## formation of SiH3SiH2 and H2 from Si2H6 and a free H atom via gas-phase abstraction
transition-state theory with Eckart tunneling on r²SCAN-D4//ωB97X-D3(BJ) results
log10(k∞/cm³ molecule⁻¹ s⁻¹) at 100 °C: -8.8
log10(k∞/cm³ molecule⁻¹ s⁻¹) at 200 °C: -8.9
log10(k∞/cm³ molecule⁻¹ s⁻¹) at 300 °C: -8.9
log10(k∞/cm³ molecule⁻¹ s⁻¹) at 400 °C: -9.0

## monoclinic zirconium(IV) oxide in P21/c, No. 14, point defect Te_O, charge 0, on the O site with 3 Zr at 2.05 to 2.16 Å, atom: Zr with 6 O at 2.04 to 2.42 Å and 1 Te at 2.61 Å, 2.6 Å from the defect
PBEsol ΔSCF on r²SCAN geometries results
remark: such values missed their lab check, which had only other elements
Zr 3d XPS chemical shift relative to the defect-free host: -0.65 eV

## an isolated pair of neutral F and Sr atoms, lowest electronic state found, head-on collision, by centre-of-mass energy
scalar-relativistic MP2 results
remark: not checked against measurements
distance of closest approach r0 at E = 1 eV: 1.481 Å
distance of closest approach r0 at E = 3 eV: 1.428 Å
distance of closest approach r0 at E = 10 eV: 1.297 Å
distance of closest approach r0 at E = 30 eV: 1.101 Å
distance of closest approach r0 at E = 100 eV: 0.865 Å
distance of closest approach r0 at E = 300 eV: 0.662 Å

## gallium mononitride (GaN) in F-43m, No. 216, (111) nanotwin three interplanar spacings thick, both interfaces combined
PBEsol on r²SCAN geometries results
−eΔφ across the fault, going toward the cation face (φ = electrostatic potential): 0.163 eV